Computed values

Calculations on rearranged clean β-Si3N4(0001) + 0.7 adsorbed HF per nm² (1.50 nm² cell) with r²SCAN+rVV10 yield a ΔE_vac vs. the unmodified surface (referenced to the potential deep in the slab) of -0.20 eV.